Computed values

Compound; Space group; System; Theory; Result
ZrSe2Cl2; C2/m; -; GLLB-SC; theoretical energy band gap 2.0 eV
intermetallic Sr2Ag2In; P4/mbm; (100) facet, film 8.1 angstroms in thickness; HISS; electron work function 2.5 eV
NaTlO2 (sodium thallium oxide); I41/amd; (101) facet, film 8.5 angstroms in thickness; WC; E_vac − E_CBM 3.5 eV
intermetallic Fe4Co3; R-3m; (10-11) facet, film 10.1 angstroms in thickness; hybrid DFT (HSE06); magnetization M 2.6 μB per atom
Sc5Pt4Zn; P4/mmm; Co substituting for Pt (next to 5 Pt, 8 Sc and 1 Zn), 1 in 16; DFT-PBEsol; "average DOS within approximately ±0.4 eV of the Fermi level 0.639 states/eV per atom; spin polarization ratio near the Fermi energy -0.45 %; total spin moment per cell 0.295 Bohr magnetons; largest single-site spin moment (m_max) 0.387 Bohr magnetons"
B-V2O5; C2/c; Ru substituting for V, 1 in 8; DFT (r2SCAN); total spin moment per cell 3 Bohr magnetons
intermetallic LaY2Cu2Al7; C2/m; neutral La on the Y site, 36-atom cell, μi = μi(pure element); DFT (r2SCAN); energy of formation 0.4 eV
InSe (indium selenide); -; 2D form; PBE0@PBE; E_vac − E_CBM 3.9 eV
BaInTaO5 (barium indium tantalum oxide); C2/c; (010) facet, film 9.7 angstroms in thickness; HSE12s; ionization potential 6.3 eV
Cs2Tl3I5 (cesium thallium iodide); C2/m; -; hybrid DFT (HSE06); formation energy from the elements -1.2 eV/atom
TiSiC2; P63mc; Ga substituting for Si, 1 in 8; PET-MAD-S 1.6 (machine-learned potential); energy of substitution 1.7 eV
RbCaCO3F; P-6m2; (11-20) facet, film 10.2 angstroms in thickness; hybrid DFT (HSE06); ionization potential 6.6 eV